{"formula": "tetragonal CaHfCu2", "sg": "P4/mmm, No. 123", "xc": "PET-OMat-S (machine-learned potential)", "VRH shear modulus G [GPa]": 31.74, "Young's modulus (Voigt–Reuss–Hill average) [GPa]": 82.11, "single-crystal elastic constant C11 [GPa]": 99.20, "single-crystal elastic constant C12 [GPa]": 56.51, "single-crystal elastic constant C13 [GPa]": 40.85, "single-crystal elastic constant C33 [GPa]": 122.1}
{"formula": "monoclinic Ta3Nb3As3SbP2", "sg": "C2, No. 5", "xc": "PET-OMat-S (machine-learned potential)", "VRH shear modulus G [GPa]": 87.45, "Young's modulus (Voigt–Reuss–Hill average) [GPa]": 223.3, "max. Γ phonon freq. (computed cell) [cm-1]": 348.9, "excess enthalpy over a mechanical mixture of Imm2 TaNbAsP and Imm2 TaNbAsSb [meV atom⁻¹]": 46.30, "polycrystalline Poisson's ratio ν (Hill average)": 0.277, "longitudinal wave velocity of the polycrystalline aggregate [km/s]": 5.443}
{"formula": "tetragonal TaTiRu6", "sg": "P4/mmm, No. 123", "xc": "PET-OMAD-S (machine-learned potential)", "VRH shear modulus G [GPa]": 108.2, "Young's modulus (Voigt–Reuss–Hill average) [GPa]": 286.3, "single-crystal elastic constant C11 [GPa]": 365.9, "single-crystal elastic constant C12 [GPa]": 219.8, "single-crystal elastic constant C13 [GPa]": 221.5, "single-crystal elastic constant C33 [GPa]": 358.1}
{"formula": "rhombohedral PbSn4Se5", "sg": "R-3m, No. 166", "xc": "PBEsol", "VRH shear modulus G [GPa]": 31.84, "Young's modulus (Voigt–Reuss–Hill average) [GPa]": 80.15, "single-crystal elastic constant C11 [GPa]": 95.89, "single-crystal elastic constant C12 [GPa]": 26.77, "single-crystal elastic constant C13 [GPa]": 43.04, "single-crystal elastic constant C33 [GPa]": 80.16}
{"formula": "rhombohedral RbSrCaO6I", "sg": "R3, No. 146", "xc": "PBEsol", "VRH shear modulus G [GPa]": 30.56, "Young's modulus (Voigt–Reuss–Hill average) [GPa]": 78.14, "max. Γ phonon freq. (computed cell) [cm-1]": 702.6, "excess enthalpy over a mechanical mixture of R-3 RbSr2O6I and R-3 RbCa2O6I [meV atom⁻¹]": 9.345, "polycrystalline Poisson's ratio ν (Hill average)": 0.278, "longitudinal wave velocity of the polycrystalline aggregate [km/s]": 4.695}
{"formula": "BeHg3S2Te2", "sg": "R3m", "xc": "PET-OMat-S (machine-learned potential)", "VRH shear modulus G [GPa]": 15.10, "Young's modulus (Voigt–Reuss–Hill average) [GPa]": 40.47, "single-crystal elastic constant C11 [GPa]": 60.67, "single-crystal elastic constant C12 [GPa]": 26.18, "single-crystal elastic constant C13 [GPa]": 31.22, "single-crystal elastic constant C33 [GPa]": 89.87}
{"formula": "monoclinic Sr6InGa2Si3", "sg": "C2, No. 5", "xc": "MACE-MPA-0 (machine-learned potential)", "VRH shear modulus G [GPa]": 22.62, "Young's modulus (Voigt–Reuss–Hill average) [GPa]": 55.85, "max. Γ phonon freq. (computed cell) [cm-1]": 216.3, "excess enthalpy over a mechanical mixture of Amm2 Sr2InSi and Amm2 Sr2GaSi [meV atom⁻¹]": 3.009, "polycrystalline Poisson's ratio ν (Hill average)": 0.235, "longitudinal wave velocity of the polycrystalline aggregate [km/s]": 4.068}
{"formula": "tetragonal BeZn4Se5", "sg": "I-4, No. 82", "xc": "PET-OMat-S+D3(BJ) (machine-learned potential)", "VRH shear modulus G [GPa]": 31.67, "Young's modulus (Voigt–Reuss–Hill average) [GPa]": 81.84, "single-crystal elastic constant C11 [GPa]": 100.2, "single-crystal elastic constant C12 [GPa]": 43.76, "single-crystal elastic constant C13 [GPa]": 52.25, "single-crystal elastic constant C33 [GPa]": 92.98}
{"formula": "tetragonal W2TiB2", "sg": "P4/mbm, No. 127", "xc": "SevenNet-0 (machine-learned potential)", "VRH shear modulus G [GPa]": 79.99, "Young's modulus (Voigt–Reuss–Hill average) [GPa]": 218.0, "single-crystal elastic constant C11 [GPa]": 375.6, "single-crystal elastic constant C12 [GPa]": 226.6, "single-crystal elastic constant C13 [GPa]": 208.3, "single-crystal elastic constant C33 [GPa]": 343.8}
{"formula": "cubic MgTiIrAl", "sg": "F-43m, No. 216", "xc": "PBEsol", "VRH shear modulus G [GPa]": 76.73, "Young's modulus (Voigt–Reuss–Hill average) [GPa]": 198.4, "single-crystal elastic constant C11 [GPa]": 209.8, "single-crystal elastic constant C12 [GPa]": 134.2, "single-crystal elastic constant C44 [GPa]": 122.8}
{"formula": "half-Heusler HfIrAs", "xc": "MACE-MPA-0 (machine-learned potential)", "VRH shear modulus G [GPa]": 57.40, "Young's modulus (Voigt–Reuss–Hill average) [GPa]": 155.9, "single-crystal elastic constant C11 [GPa]": 256.1, "single-crystal elastic constant C12 [GPa]": 146.5, "single-crystal elastic constant C44 [GPa]": 59.20, "polycrystalline Poisson's ratio ν (Hill average)": 0.358}
{"formula": "tetragonal Hf3Ru2Cu", "sg": "P4/mmm, No. 123", "xc": "SevenNet-l3i5 (machine-learned potential)", "VRH shear modulus G [GPa]": 34.01, "Young's modulus (Voigt–Reuss–Hill average) [GPa]": 95.30, "single-crystal elastic constant C11 [GPa]": 206.0, "single-crystal elastic constant C12 [GPa]": 140.1, "single-crystal elastic constant C13 [GPa]": 138.6, "single-crystal elastic constant C33 [GPa]": 200.2}
{"formula": "Ca3SnS4", "sg": "P4/mmm", "xc": "PBEsol", "VRH shear modulus G [GPa]": 36.85, "Young's modulus (Voigt–Reuss–Hill average) [GPa]": 92.09, "polycrystalline Poisson's ratio ν (Hill average)": 0.250, "longitudinal wave velocity of the polycrystalline aggregate [km/s]": 5.748, "transverse elastic wave velocity in the polycrystal [km/s]": 3.320}
{"formula": "cubic Ca2AlVO6", "sg": "Fm-3m, No. 225", "xc": "PET-MAD-S 1.6 (machine-learned potential)", "VRH shear modulus G [GPa]": 122.1, "Young's modulus (Voigt–Reuss–Hill average) [GPa]": 302.9, "single-crystal elastic constant C11 [GPa]": 340.6, "single-crystal elastic constant C12 [GPa]": 121.1, "single-crystal elastic constant C44 [GPa]": 131.1, "polycrystalline Poisson's ratio ν (Hill average)": 0.240}
{"formula": "tetragonal MgAg2SiS4", "sg": "I-42m, No. 121", "xc": "PBEsol", "VRH shear modulus G [GPa]": 18.05, "Young's modulus (Voigt–Reuss–Hill average) [GPa]": 49.74, "single-crystal elastic constant C11 [GPa]": 84.09, "single-crystal elastic constant C12 [GPa]": 61.38, "single-crystal elastic constant C13 [GPa]": 59.28}
{"formula": "monoclinic Ca2AlGeP", "sg": "P2_1/m, No. 11", "xc": "PET-OMAD-S (machine-learned potential)", "VRH shear modulus G [GPa]": 26.45, "Young's modulus (Voigt–Reuss–Hill average) [GPa]": 67.53, "polycrystalline Poisson's ratio ν (Hill average)": 0.277, "longitudinal wave velocity of the polycrystalline aggregate [km/s]": 5.322, "transverse elastic wave velocity in the polycrystal [km/s]": 2.958, "Debye temperature ΘD from the average sound velocity [K]": 344.1}
{"formula": "TaNb2Te6H3", "sg": "Cm", "xc": "rVV10", "VRH shear modulus G [GPa]": 26.44, "Young's modulus (Voigt–Reuss–Hill average) [GPa]": 66.08, "polycrystalline Poisson's ratio ν (Hill average)": 0.250}
{"formula": "rhombohedral Sc2TeSe", "sg": "R-3m, No. 166", "xc": "PET-OMat-S (machine-learned potential)", "VRH shear modulus G [GPa]": 33.05, "Young's modulus (Voigt–Reuss–Hill average) [GPa]": 85.66, "ΔE (vs. P63/mmc phase) [meV atom⁻¹]": 54.16, "polycrystalline Poisson's ratio ν (Hill average)": 0.296, "longitudinal wave velocity of the polycrystalline aggregate [km/s]": 4.621, "transverse elastic wave velocity in the polycrystal [km/s]": 2.488}
{"formula": "Ag3Pt5", "sg": "Amm2", "xc": "MACE-MPA-0 (machine-learned potential)", "VRH shear modulus G [GPa]": 42.10, "Young's modulus (Voigt–Reuss–Hill average) [GPa]": 115.5, "polycrystalline Poisson's ratio ν (Hill average)": 0.372, "longitudinal wave velocity of the polycrystalline aggregate [km/s]": 3.538, "transverse elastic wave velocity in the polycrystal [km/s]": 1.596, "Debye temperature ΘD from the average sound velocity [K]": 211.3}
{"formula": "rhombohedral HgCdSSe", "sg": "R3m, No. 160", "xc": "PBEsol", "VRH shear modulus G [GPa]": 15.60, "Young's modulus (Voigt–Reuss–Hill average) [GPa]": 42.79, "single-crystal elastic constant C11 [GPa]": 82.35, "single-crystal elastic constant C12 [GPa]": 45.21, "single-crystal elastic constant C13 [GPa]": 39.52, "single-crystal elastic constant C33 [GPa]": 87.30}
{"formula": "orthorhombic B2NP", "sg": "Pmn2_1, No. 31", "xc": "PET-MAD-S 1.6+D3(BJ) (machine-learned potential)", "VRH shear modulus G [GPa]": 196.8, "Young's modulus (Voigt–Reuss–Hill average) [GPa]": 458.0, "polycrystalline Poisson's ratio ν (Hill average)": 0.163, "Vickers hardness predicted by an empirical model [GPa]": 29.72, "longitudinal wave velocity of the polycrystalline aggregate [km/s]": 12.33, "transverse elastic wave velocity in the polycrystal [km/s]": 7.820}
{"formula": "rhombohedral Ga7P5Sb2", "sg": "R3m, No. 160", "xc": "PET-MAD-S 1.6 (machine-learned potential)", "VRH shear modulus G [GPa]": 41.15, "Young's modulus (Voigt–Reuss–Hill average) [GPa]": 102.6, "single-crystal elastic constant C11 [GPa]": 125.2, "single-crystal elastic constant C12 [GPa]": 38.98, "single-crystal elastic constant C13 [GPa]": 33.39, "single-crystal elastic constant C33 [GPa]": 146.4}
{"formula": "Sr3AsClBr2", "sg": "P4/mmm", "xc": "PET-MAD-S 1.6 (machine-learned potential)", "VRH shear modulus G [GPa]": 20.25, "Young's modulus (Voigt–Reuss–Hill average) [GPa]": 50.10, "single-crystal elastic constant C11 [GPa]": 80.54, "single-crystal elastic constant C12 [GPa]": 9.08, "single-crystal elastic constant C13 [GPa]": 7.62, "single-crystal elastic constant C33 [GPa]": 76.17}
{"formula": "NaBaNb2O6", "sg": "P4/mmm", "xc": "SevenNet-0 (machine-learned potential)", "VRH shear modulus G [GPa]": 83.69, "Young's modulus (Voigt–Reuss–Hill average) [GPa]": 215.5, "single-crystal elastic constant C11 [GPa]": 276.1, "single-crystal elastic constant C12 [GPa]": 139.2, "single-crystal elastic constant C13 [GPa]": 91.76, "single-crystal elastic constant C33 [GPa]": 322.9}